Task: estimate the one-shot HSE06 on r2SCAN+rVV10 orbitals and geometries result for a (111)-cut slab of r-phase (R3) HfO2 with 3 cationic layers and vacuum on both sides (indexed using lattice constants 5.1 × 5.1 × 5.1 Å, uncoated, each face named for its polarity prior to relaxation) (remark: not checked against measurements; the film left that phase as it relaxed, and what it became depends on the search; the k-mesh can miss a band edge).
Answer: ionization potential E_vac − E_VBM at the positively polarized surface 7.96 eV, ionisation potential at the negatively polarised face 7.96 eV, χ (P⁺ surface) 1.88 eV, electron affinity χ of the negatively poled surface 1.88 eV and theoretical VBM–CBM gap (counting any surface states) 6.08 eV

Q: What does DD-RSH-CAM give for interstitial Cl in wurtzite BeO [P63mc] (remark: the guest may have taken a host atom's site)?
A: The nearest-neighbour Cl–Be distance, charge state +1 is 1.97 Å and the nearest-neighbour Cl–Be distance, charge state -1 is 1.90 Å.

Task: estimate the detailed balance with unit sticking on rev-vdW-DF2 result for SiH2Br2 adsorbed on Si-terminated t-MoSi2(112) (remark: this method missed its lab check on binding energies).
Answer: log10 of the desorption rate constant in s⁻¹ at 200 °C 11.9, log10 of the desorption rate constant in s⁻¹ at 300 °C 12.6 and log10 of the desorption rate constant in s⁻¹ at 400 °C 13.0

Task: estimate the r2SCAN with semicore states result for an O atom (bonded to 3 In and 1 Zn at 2.06 to 2.17 Å) in amorphous In-Zn oxide (In:Zn = 1:1) (defect-free, quenched sample 1) (remark: such values missed their lab check; a learned potential made the glass).
Answer: ¹⁷O quadrupole coupling constant (C_Q) -2.75 MHz